Calculated properties

Crystal	Space group	Functional	Result
CsGaI4	I-4, #82	r²SCAN+rVV10	modulus of the gallium nuclear quadrupole coupling e²Qq/h 1.60 MHz; highest Ga NQR frequency 0.801 MHz; electric field gradient V_zz at I 57.0 ×10²¹ V/m²; (V_xx − V_yy)/V_zz at the I site 0.11; modulus of the iodine nuclear quadrupole coupling e²Qq/h 947 MHz; highest I NQR frequency 284 MHz
GdScBr6	C2, #5	r²SCAN+rVV10	modulus of the scandium nuclear quadrupole coupling e²Qq/h 1.47 MHz; highest Sc NQR frequency 0.306 MHz
CrTiVS4	Cm, #8	r²SCAN	modulus of the titanium nuclear quadrupole coupling e²Qq/h 29.3 MHz; highest Ti NQR frequency 6.26 MHz; electric field gradient V_zz at V -0.88 ×10²¹ V/m²; (V_xx − V_yy)/V_zz at the V site 0.14; modulus of the vanadium nuclear quadrupole coupling e²Qq/h 1.11 MHz; highest V NQR frequency 0.238 MHz
Mg2GaGe	P21/m	r²SCAN	modulus of the germanium nuclear quadrupole coupling e²Qq/h 10.0 MHz; highest Ge NQR frequency 1.53 MHz
SrCuSb	P63/mmc	r²SCAN+rVV10	modulus of the copper nuclear quadrupole coupling e²Qq/h 44.5 MHz; highest Cu NQR frequency 22.3 MHz; electric field gradient V_zz at Sb -6.13 ×10²¹ V/m²; (V_xx − V_yy)/V_zz at the Sb site 0.00; modulus of the antimony nuclear quadrupole coupling e²Qq/h 80.4 MHz; highest Sb NQR frequency 24.1 MHz
SrLaPt2	P21/m, #11	r²SCAN	modulus of the lanthanum nuclear quadrupole coupling e²Qq/h 5.85 MHz; highest La NQR frequency 1.21 MHz
HfZrCTe	P-3m1, #164	r²SCAN	modulus of the zirconium nuclear quadrupole coupling e²Qq/h 15.0 MHz; highest Zr NQR frequency 4.49 MHz; electric field gradient V_zz at Te 11.9 ×10²¹ V/m²; (V_xx − V_yy)/V_zz at the Te site 0.00
BaSr2Au8Sn3	C2/m, #12	r²SCAN	modulus of the strontium nuclear quadrupole coupling e²Qq/h 9.51 MHz; highest Sr NQR frequency 1.57 MHz
CaMg2Ga	P4/nmm, #129	r²SCAN	modulus of the gallium nuclear quadrupole coupling e²Qq/h 8.15 MHz; highest Ga NQR frequency 4.08 MHz
CsK2Ag2Cl7	I4/mmm, #139	r²SCAN+rVV10	modulus of the potassium nuclear quadrupole coupling e²Qq/h 1.19 MHz; highest K NQR frequency 0.596 MHz
CsLiCrO4	P21/c, #14	r²SCAN	modulus of the lithium nuclear quadrupole coupling e²Qq/h 0.024 MHz; highest Li NQR frequency 0.012 MHz; electric field gradient V_zz at Cr -0.41 ×10²¹ V/m²; (V_xx − V_yy)/V_zz at the Cr site 0.85; modulus of the chromium nuclear quadrupole coupling e²Qq/h 1.48 MHz; highest Cr NQR frequency 0.826 MHz
Zn2InO2(PO4)	C2/c, #15	r²SCAN	modulus of the indium nuclear quadrupole coupling e²Qq/h 391 MHz; highest In NQR frequency 59.9 MHz; electric field gradient V_zz at P 1.03 ×10²¹ V/m²; (V_xx − V_yy)/V_zz at the P site 0.32
Ba2Pd6PtSb	C2/m, #12	r²SCAN	modulus of the antimony nuclear quadrupole coupling e²Qq/h 214 MHz; highest Sb NQR frequency 62.2 MHz
NaCoMnCl6	C2/c, #15	r²SCAN+U	modulus of the cobalt nuclear quadrupole coupling e²Qq/h 78.4 MHz; highest Co NQR frequency 15.8 MHz; electric field gradient V_zz at Mn -4.12 ×10²¹ V/m²; (V_xx − V_yy)/V_zz at the Mn site 0.04; modulus of the manganese nuclear quadrupole coupling e²Qq/h 32.9 MHz; highest Mn NQR frequency 9.86 MHz
MgInSn3	Ama2	r²SCAN	modulus of the indium nuclear quadrupole coupling e²Qq/h 158 MHz; highest In NQR frequency 26.3 MHz
Ti2NiCu	P4/mmm, #123	r²SCAN	modulus of the nickel nuclear quadrupole coupling e²Qq/h 3.61 MHz; highest Ni NQR frequency 1.81 MHz; electric field gradient V_zz at Cu 1.66 ×10²¹ V/m²; (V_xx − V_yy)/V_zz at the Cu site 0.00; modulus of the copper nuclear quadrupole coupling e²Qq/h 8.81 MHz; highest Cu NQR frequency 4.40 MHz
Zr2Ru5InB2	P4/mbm, #127	r²SCAN	modulus of the indium nuclear quadrupole coupling e²Qq/h 88.1 MHz; highest In NQR frequency 14.7 MHz; electric field gradient V_zz at B 0.22 ×10²¹ V/m²; (V_xx − V_yy)/V_zz at the B site 0.47; modulus of the boron nuclear quadrupole coupling e²Qq/h 0.221 MHz; highest B NQR frequency 0.114 MHz
Ba(IO3)2	C2/c	r²SCAN	modulus of the iodine nuclear quadrupole coupling e²Qq/h 910 MHz; highest I NQR frequency 273 MHz
NaBiHgF6	P3, #143	r²SCAN	modulus of the bismuth nuclear quadrupole coupling e²Qq/h 35.0 MHz; highest Bi NQR frequency 5.83 MHz
Cs2Li2CeSe4	C2/m, #12	r²SCAN+rVV10	modulus of the lithium nuclear quadrupole coupling e²Qq/h 0.048 MHz; highest Li NQR frequency 0.026 MHz; electric field gradient V_zz at Ce 8.09 ×10²¹ V/m²; (V_xx − V_yy)/V_zz at the Ce site 0.27
MgTi2Ir2CuAl2	P-4m2	r²SCAN	modulus of the titanium nuclear quadrupole coupling e²Qq/h 4.60 MHz; highest Ti NQR frequency 0.926 MHz; electric field gradient V_zz at Cu 0.84 ×10²¹ V/m²; (V_xx − V_yy)/V_zz at the Cu site 0.00; modulus of the copper nuclear quadrupole coupling e²Qq/h 4.48 MHz; highest Cu NQR frequency 2.24 MHz
MgRuO4	Pnc2	r²SCAN	modulus of the ruthenium nuclear quadrupole coupling e²Qq/h 140 MHz; highest Ru NQR frequency 39.4 MHz
CoPt4Cu	P4/mmm, #123	r²SCAN	modulus of the copper nuclear quadrupole coupling e²Qq/h 6.07 MHz; highest Cu NQR frequency 3.04 MHz
CsRbCeBr6	P-31c	r²SCAN+rVV10	modulus of the bromine nuclear quadrupole coupling e²Qq/h 65.0 MHz; highest Br NQR frequency 32.6 MHz